r2SCAN+rVV10 predicts that the isolated Mn adatom on Rh(111) at an A step (square microfacet) (remark: this method missed its lab check on metal adatoms; the slab's magnetism may be an artefact) has an adsorption energy at the step's foot, from the free atom (negative if bound) of -4.685 eV.